Calculated properties

Formula; Functional; Interfacial energy [J/m^2]
CrSi contact to 3C-SiC (110); r²SCAN; 2.07
TiCo3 contact to 4H-SiC (0001); r²SCAN; 1.11
TaN on GaSb(001); r²SCAN; 1.06
LaPd3 contact to InAlAs2 (110); r²SCAN; -0.02